Simulation summary

r2SCAN+rVV10 run on α-cristobalite SiO2(101) with 4.9 single silanols per nm², band of the bend of OH bonded to Si (mixed with the Si-O stretch of OH bonded to Si; motion of the slab's own bonds; the 3rd highest in wavenumber of 3 such; one mode per cell) at the reacting site before the step B-O-H* + HfCl4 → B-O-HfCl3* + HCl (earlier: BCl3 binds at O-H and loses Cl as HCl, then H2O replaces the grafted group's Cl with OH, releasing HCl (twice)), 1.6 nm² cell (remark: such values missed their lab check in r2SCAN+rVV10) finished: harmonic wavenumber = 884 cm-1